DFT results

We ran transition-state theory on r2SCAN+rVV10 on the reaction Hf(OtBu)4 → C16H35HfO4* + H* (by C-H scission; Hf(OtBu)4 = tetrakis(tert-butoxo)hafnium) at a full inhibitor layer of butylphosphonic acid (bound by BuPO3H2 → PC4H10O3* + ½ H2; 5.4 per nm²), less one molecule per cell, on clean Cu(111) (supercell area 1.48 nm², p_gas = 10 Pa) (remark: not checked against measurements; a surface atom is drawn up, over an unknown barrier; from a constrained structure, not a true saddle; the inhibitors move aside, over an unknown barrier; the reference layer relaxed to a lower form; with estimated vibrations) and found that its log10 of the prefactor of the reaction from the adsorbed state in s⁻¹ (250 °C) is 11.6 and its log10 of the rate constant of the reaction from the adsorbed state in s⁻¹ (250 °C) is -19.3. We ran HISS on an O vacancy (V_{O}) in C-type yttria (total magnetic moment 1 μB for q = +1 and 0 μB for q = 0) (remark: this method missed its lab check) and found that its transition level above valence band (+1/0) is 4.82 eV and its transition level below conduction band (+1/0) is 1.60 eV. When the gas-phase dissociation GaCl(PH3) → GaCl + PH3 is calculated with PBE0-D3(BJ)//ωB97X-D3(BJ) (remark: not checked against measurements), the bond dissociation energy at 0 K is 0.19 eV. We ran r2SCAN+rVV10 on t-phase HfO₂ (P42/nmc) doped with 3.12% V (cation-site basis) and 1.56% N (anion-site basis) (fully relaxed, single Hf₃₁VO₆₃N SQS) (remark: the tetragonal cell is distorted, and is tetragonal only on average) and found that its effective coordination number of V is 3.9, its mean bond length of V is 1.771 Å, its effective coordination number of Hf is 6.6, its mean bond length of Hf is 2.129 Å, its effective coordination number of O is 3.2 and its mean bond length of O is 2.118 Å. We ran transition-state theory on HSE06-D3(BJ)//r2SCAN+rVV10 on the reaction BuNH2 → C4H11N* (in which the surface's N-Si bond parts; BuNH2 = butylamine) on amorphous Si₃N₄ with 4.3 NH₂ and 4.3 NH per 100 Å² of surface (supercell area 1.16 nm², p_gas = 10 Pa) (remark: r2SCAN+rVV10 missed its lab check on sticking probabilities; its edge-sharing tetrahedra may be unusually reactive; one patch of a glass that a learned potential made; other bonds change too; the product can fall back, so it assumes a further step that takes 1 s; the slab has a lower form) and found that its log10 of the net rate per site in s⁻¹, ignoring competing reactions (150 °C) is -3.5, its log10 of the net rate per site in s⁻¹, ignoring competing reactions (250 °C) is -3.1, its log10 of the net rate per site in s⁻¹, ignoring competing reactions (350 °C) is -4.0 and its log10 of the net rate per site in s⁻¹, ignoring competing reactions (450 °C) is -5.4. We ran rev-vdW-DF2 on the band of the rock of NH2 bonded to Hf and N (mixed with the twist of NH2 bonded to Hf and N; one mode per cell) at the reacting site after the step O-HfCl3* + N2H4 → O-HfCl2(NHNH2)* + HCl (earlier: HfCl4 binds at O-H and loses Cl as HCl) on α-cristobalite SiO₂(101) with a single-silanol density of 4.9 nm⁻² (1.6 nm² supercell) (remark: not checked against measurements; the product may have lower forms) and found that its infrared intensity (per cell, field normal to the surface) is 5.3 km/mol. We ran B3LYP-D4/C-PCM on AcOOH-mediated oxidation of the silicon model compound Si(SiH₃)₃–SiH₃ at its Si–Si bond in water (3 additional explicit water molecules, 1 M etchant, single-step oxidation) (remark: this method missed its lab check) and found that its Gibbs energy rise at 25 °C (between the two points that set ωB97M-V's barrier) is 104.6 kJ/mol. When a Zn atom (bonded to 4 O; 3.91 Å from the defect) at interstitial H (charge -1; as H on metal; nearest metals Zn at 1.7 Å, Zn at 1.8 Å, Ga at 3.3 Å, In at 3.5 Å and In at 3.6 Å) in amorphous InGaZnO4 of low density (5.24 g/cm³) is calculated with LAK on r2SCAN geometries (remark: such values missed their lab check; a learned potential made the glass; usually not the lowest form at this charge; includes a lasting rearrangement of the glass), the quadrupole coupling C_Q of ⁶⁷Zn is -31.6 MHz. When L12 ZrRh₃ (at the r2SCAN equilibrium geometry) is calculated with r2SCAN with spin–orbit coupling + Boltzmann transport with a constant relaxation time (remark: the same calculation in r2SCAN missed its lab check on Hall coefficients for a constant mean free path), the ordinary weak-field Hall coefficient at 295 K (negative if electron-like) is 1.85 ×10⁻¹⁰ m³/C. We ran PBE0-D3(BJ) on the gas-phase reaction B(vinyl)3 → BH(vinyl)2 + C2H2 and found that its magnitude of the transition state's imaginary frequency is 89 cm-1, its C-H distance in the transition state (breaking bond) is 2.429 Å, its B-C distance in the transition state (breaking bond) is 2.377 Å and its B-H distance in the transition state (forming bond) is 1.205 Å. When polar orthorhombic (Pca21) HfO2 with Mg on 3.12% of the cation sites and compensating vacancies on 1.56% of the O sites ((001) film at -1% biaxial strain, one quasi-random Hf31MgO63 cell) is calculated with PBEsol (remark: not checked against measurements), the mean static permittivity (at fixed strain) is 21.2, the static permittivity normal to the film (at fixed strain) is 22.1, the mean optical permittivity is 5.06, the static permittivity along the long axis a (at fixed strain) is 18.9, the static permittivity along b (at fixed strain) is 22.7 and the static permittivity along the polar axis c (at fixed strain) is 22.1. When perovskite BaZrO3 ((111) film at -2% biaxial strain, space group P-1) is calculated with r2SCAN+rVV10 (remark: not checked against measurements; its symmetry isn't settled), the effective coordination number of Zr is 6, the largest displacement of Zr from its ideal site is 0.00 Å and the largest displacement of O from its ideal site is 0.17 Å. When a surface Mo atom (bonded to O and 10 Mo, and to N of the adsorbate; 1.0 Å below the adsorbate-free surface's top heavy atom) beside intact adsorbed 1,2,4-triazole on Mo(110), with half a layer of O in threefold hollows (2×1) (coverage 0.89 per nm²) is calculated with r2SCAN on r2SCAN+rVV10 geometries, the Bader charge of Mo (ground state) is 0.56 e and the Bader charge of Mo (with the core hole, counting its charge) is 0.13 e. When the gas-phase reaction SeH(iBu) → SeH + iBu is calculated with ωB97M(2)//PBE0-D3(BJ), the bond dissociation enthalpy at 298 K is 270.8 kJ/mol. We ran r2SCAN+rVV10 on zinc blende Al0.75Sc0.25N with La on 12.5% of the cation sites (stress-free, one quasi-random Al30Sc12La6N48 cell) (remark: not checked against measurements) and found that its energy relative to the wurtzite phase is 88.5 meV per formula unit. When a Zn atom (bonded to 4 O; 3.43 Å from the defect) at an O vacancy holding one H (charge -1; as H on metal; the missing O was bonded to 3 In and 1 Zn; nearest metals Zn at 1.8 Å, In at 2.2 Å, In at 2.7 Å, In at 2.8 Å and In at 3.4 Å) in a-In–Ga–Zn–O with cation ratio In:Ga:Zn = 2:1:1 is calculated with r2SCAN (remark: not checked against measurements; a learned potential made the glass; it may ionize in a larger cell; metals trap two of the electrons, and in HSE06 such forms are almost never as stable as charge +1; without the cell's charged background, about 0.2 eV higher per unit of positive charge; with the core hole its sign may differ), the initial-state Zn 1s binding-energy shift (relative to its element's mean in the defect-free film) is -0.19 eV and the initial-state Zn 1s binding-energy shift (relative to the same atom without the defect) is 0.22 eV. We ran r2SCAN on a self-supporting film (orientation (111), thickness 0.61 nm) of TiN (titanium mononitride) (Fm3̄m, #225) (5-atomic-layer slab with two Ti-terminated surfaces) (remark: this method missed its lab check on elements' work functions; magnetic here, unlike the bulk, perhaps spuriously) and found that its work function is 4.49 eV. We ran DD-RSH-CAM on the Ta interstitial (Taᵢ) in monoclinic hafnia (P2₁/c, #14) (remark: a lower state may be missing; spin-orbit coupling matters here, and is left out; less sure for a partly filled d or f shell; this method missed its lab check) and found that its transition level above valence band (+1/0) is 5.42 eV, its transition level below conduction band (+1/0) is 1.36 eV, its transition level above valence band (0/-1) is 5.80 eV and its transition level below conduction band (0/-1) is 0.99 eV. When polar orthorhombic (Pca21) HfO2 with Ga on 12.5% of the cation sites and Nb on 12.5% of the cation sites (stress-free, one quasi-random Hf24Ga4Nb4O64 cell, single domain, axis 1 the long one and 3 along the polarization as counted from fluorite) is calculated with LDA (remark: not checked against measurements; functionals disagree widely), the piezoelectric constant d33,f of a clamped film (along c) is -4.43 pm/V. We ran r2SCAN on r2SCAN+rVV10 geometries on the reaction Hf-N + HF → Hf-F + H-N of one molecule with one Hf-N bond in Hf₂Si₂O₅N₂ glass (at one 2.12 Å bond picked for a low product, with the attacked Hf bonded to 3 N and 3 O, and the leaving N to 2 Si and 1 Hf at angles of 121° and 123° to the bond) (remark: the same calculation in r2SCAN+rVV10 missed its lab check on reaction energies; a learned potential made the glass; other bonds change too; the search is unsure in glasses with a metal; the molecule splits at another bond first; the attacked bond doesn't fully break) and found that its reaction energy (from the free gas and the empty glass, negative if favourable) is -1.98 eV. We ran r2SCAN+rVV10 on a single Ir atom on unsupported monolayer hexagonal BN with one B vacancy at 6% equibiaxial tensile strain (adsorption site, 71-atom periodic sheet) and found that its highest filled level relative to the vacuum (on the atom's side) is -5.26 eV and its lowest empty level relative to the vacuum (on the atom's side) is -3.12 eV. We ran harmonic transition-state theory on r2SCAN+rVV10//rev-vdW-DF2 on CCHCHCHCHC* + O* → CCHCHCCHC* + OH* on Rh(111) (remark: the same calculation in rev-vdW-DF2 missed its lab check on barriers; the slab's lower magnetic state isn't used) and found that its log10 of the forward rate constant in s⁻¹ (200 °C, per site at unit coverages) is -0.8, its log10 of the forward rate constant in s⁻¹ (300 °C, per site at unit coverages) is 1.8, its log10 of the forward rate constant in s⁻¹ (400 °C, per site at unit coverages) is 3.6 and its log10 of the backward rate constant in s⁻¹ (300 °C, per site at unit coverages) is 3.9. We ran transition-state theory on r2SCAN+rVV10 on the reaction C6H6N* + NH3 → aniline + NH2* at a full inhibitor layer of aniline (bound by aniline → C6H6N* + ½ H2; 1.9 per nm²) on clean Ru(0001) (supercell area 1.57 nm², p_gas = 10 Pa) (remark: this method missed its lab check on layers' densities and losses) and found that its log10 of the rate constant of desorption of the gaseous product in s⁻¹ (250 °C) is -7.7 and its log10 of the reaction probability per collision (250 °C) is -18.6. When Pd on Si's site in Pd2Si (P-62m) (the 1b Si site) is calculated with r2SCAN + dilute-defect thermodynamics (remark: not checked against measurements; the crystal distorts easily, so it may depend on the cell; a host atom left its site as it relaxed; may depend on the cell's size), the effective formation energy at low temperature (stoichiometric crystal) is 3.29 eV. We ran B3LYP-D4/C-PCM on TS2 (Si–O bond cleavage, SiO₂ model cluster Si(OSiH₃)₃-OH, aqueous HF + H₃O⁺ etchant) (3 further explicit waters, etchant at 1 mol/L, its parts already together, associative path; at this point: H transfer) and found that its Si-O distance (bond to the leaving group) is 1.739 Å and its magnitude of the imaginary frequency is 216 cm-1. When layer-ordered In-substituted AlN (layered hexagonal, no buckling allowed, 16.7 cation% In in total, all in alternate basal planes) (unstrained Al₄₀In₈N₄₈ supercell) is calculated with LDA (remark: not checked against measurements), the energy relative to the wurtzite phase is 303.5 meV per formula unit. When a Ga atom (bonded to 5 O; 3.93 Å from the defect) at an O vacancy holding one H (charge -1; as H on metal; the missing O was bonded to 4 Ga; nearest metals Ga at 1.9 Å, Ga at 2.1 Å, Ga at 2.2 Å, Ga at 2.3 Å and Ga at 3.2 Å) in Ga₂O₃ in the amorphous phase is calculated with LAK on r2SCAN geometries (remark: such values missed their lab check; a learned potential made the glass; metals trap two of the electrons, and in HSE06 such forms are almost never as stable as charge +1), the quadrupole coupling C_Q of ⁷¹Ga is 17.4 MHz. We ran HSE06 on an Al–vacancy defect pair (Al_{Ga}–V_{Ga}) in GaN (gallium(III) nitride) (charge 0, spin 3/2, about Cs symmetry, nucleus: Ga with 4 N at 1.92 to 1.96 Å, 1.92 Å from the atom with the most spin, mean of 2 alike, the lower in isotropic coupling's size of 2 such) (remark: the isotropic part lacks core polarization) and found that its principal ⁶⁹Ga hyperfine value (smallest in size) is -30.1 MHz, its principal ⁶⁹Ga hyperfine value (middle in size) is -30.6 MHz and its principal ⁶⁹Ga hyperfine value (largest in size) is -31.4 MHz. We ran r2SCAN on HSE06 geometries on a H–H defect pair (Hᵢ–Hᵢ) in hexagonal boron nitride (at the measured lattice, charge +1, spin 1/2, about Cs symmetry, nucleus: N with 1 H at 1.03 Å and 3 B at 1.52 to 1.56 Å, 2.28 Å from the atom with the most spin) (remark: this charge is never the stable one) and found that its quadrupole coupling eQVzz/h of ¹⁴N is 1.80 MHz and its net spin on the atom (in its Voronoi cell) is 0.025 electrons. When an Al vacancy (V_{Al}) in Ru₂Al₃ (I4/mmm, #139) (4-fold Wyckoff position with 4mm site symmetry) is calculated with RPBE + dilute-defect thermodynamics with r2SCAN vibrations (remark: the same calculation in r2SCAN missed its lab check on diffusion in compounds; uses lower magnetic states in which it wasn't relaxed), the log10 of the equilibrium concentration per lattice site at 400 °C (stoichiometric crystal) is -14.3, the log10 of the equilibrium concentration per lattice site at 400 °C (0.2 at.% excess Al) is -18.6 and the log10 of the equilibrium concentration per lattice site at 400 °C (0.2 at.% excess Ru) is -9.9. When the reaction Ir(EtCp)* + H* → Ir* + EtCpH* on Ir(111) (EtCpH: 1-ethylcyclopentadiene) is calculated with harmonic transition-state theory on optB88-vdW//rev-vdW-DF2 (remark: the same calculation in rev-vdW-DF2 missed its lab check on barriers; the path may rise further; only an estimate, as no saddle converged), the log10 of the forward rate constant in s⁻¹ (200 °C, per site at unit coverages) is -9.5, the log10 of the forward rate constant in s⁻¹ (300 °C, per site at unit coverages) is -6.1, the log10 of the forward rate constant in s⁻¹ (400 °C, per site at unit coverages) is -3.7 and the log10 of the backward rate constant in s⁻¹ (300 °C, per site at unit coverages) is 5.9. When the reaction H* + H* → H2(g) (recombinative desorption) at neighbouring atoms of two dimers in one row (Si-H and Si-H) on hydrogen-terminated Si(001)-2×1 surface, in-plane strain −3.0% (positive = tensile) (surface cell area 2.22 nm²) is calculated with RPBE//r2SCAN+rVV10 (remark: r2SCAN+rVV10 missed its lab check on barriers), the activation barrier is 2.15 eV, the reverse barrier (from the adsorbed products) is 0.00 eV and the overall barrier (largest rise from any state to a later one, desorption included) is 2.15 eV.